Calculated properties

formula, space group, method, result
Cl6CoNaPu, "P-31c, no. 163", r²SCAN+U, Bader partial charge averaged over Na sites 0.90 e; Bader partial charge averaged over Co sites 1.29 e; Bader partial charge averaged over Pu sites 2.08 e; Bader partial charge averaged over Cl sites -0.71 e
CoPt, "Cmcm, no. 63", r²SCAN, Bader partial charge averaged over Co sites 0.51 e; Bader partial charge averaged over Pt sites -0.51 e
Ga4Ni5Sr2, "Fmmm, no. 69", r²SCAN, Bader partial charge averaged over Sr sites 1.36 e; Bader partial charge averaged over Ni sites -0.50 e; Bader partial charge averaged over Ga sites -0.06 e
KNp2RhS4, "Cmcm, no. 63", r²SCAN, Bader partial charge averaged over K sites 0.82 e; Bader partial charge averaged over Rh sites 0.02 e; Bader partial charge averaged over Np sites 1.84 e; Bader partial charge averaged over S sites -1.13 e
NaSnF5, C2/c, r²SCAN, Bader partial charge averaged over Na sites 0.92 e; Bader partial charge averaged over Sn sites 2.85 e; Bader partial charge averaged over F sites -0.75 e
CuGa4Rh3, "I4/mmm, no. 139", r²SCAN, Bader partial charge averaged over Rh sites -0.69 e; Bader partial charge averaged over Cu sites -0.05 e; Bader partial charge averaged over Ga sites 0.53 e
EuOs2P2, "I4/mmm, no. 139", r²SCAN, Bader partial charge averaged over Eu sites 1.42 e; Bader partial charge averaged over Os sites -0.30 e; Bader partial charge averaged over P sites -0.41 e
copper(II) hexafluorozirconate (CuZrF6), "P-1, no. 2", r²SCAN, Bader partial charge averaged over Cu sites 1.49 e; Bader partial charge averaged over Zr sites 2.90 e; Bader partial charge averaged over F sites -0.73 e
As2BaCoRu, "I-4m2, no. 119", r²SCAN, Bader partial charge averaged over Ba sites 1.31 e; Bader partial charge averaged over Co sites 0.11 e; Bader partial charge averaged over Ru sites -0.19 e; Bader partial charge averaged over As sites -0.62 e
AsBeK, "Pnma, no. 62", r²SCAN, Bader partial charge averaged over K sites 0.79 e; Bader partial charge averaged over Be sites 1.56 e; Bader partial charge averaged over As sites -2.35 e
Ca2GaGe4Pt3, "P-4m2, no. 115", r²SCAN, Bader partial charge averaged over Ca sites 1.44 e; Bader partial charge averaged over Pt sites -1.23 e; Bader partial charge averaged over Ga sites 0.25 e; Bader partial charge averaged over Ge sites 0.14 e
AgBr3ClCs2, "Amm2, no. 38", r²SCAN+rVV10, Bader partial charge averaged over Cs sites 0.85 e; Bader partial charge averaged over Ag sites 0.64 e; Bader partial charge averaged over Br sites -0.56 e; Bader partial charge averaged over Cl sites -0.65 e
GeO6PtSr, "P-31c, no. 163", r²SCAN, Bader partial charge averaged over Sr sites 1.71 e; Bader partial charge averaged over Pt sites 1.95 e; Bader partial charge averaged over Ge sites 2.51 e; Bader partial charge averaged over O sites -1.03 e
CoSiZr2, "Amm2, no. 38", r²SCAN, Bader partial charge averaged over Zr sites 1.43 e; Bader partial charge averaged over Co sites -1.31 e; Bader partial charge averaged over Si sites -1.55 e
C12H6N4O2S2, "P2_1/c, no. 14", r²SCAN+rVV10, Bader partial charge averaged over C sites 0.32 e; Bader partial charge averaged over H sites 0.11 e; Bader partial charge averaged over O sites -1.13 e; Bader partial charge averaged over N sites -0.74 e; Bader partial charge averaged over S sites 0.33 e
Fe3Ge4, C2/m, r²SCAN, Bader partial charge averaged over Fe sites 0.16 e; Bader partial charge averaged over Ge sites -0.12 e